Within r²SCAN+rVV10, C2H6MgO6 (space group P21/c) is found to have an E above hull of 77 meV/atom, an energy of cohesion of 4.54 eV atom⁻¹ and a ρ of 1.82 g/cc.